With r2SCAN+rVV10, we obtain for orthorhombic strontium bismuth gallium selenide Sr2BiGaSe5 (Cmc21) a nonpolar reference energy per atom above the polar state of 149 meV atom⁻¹.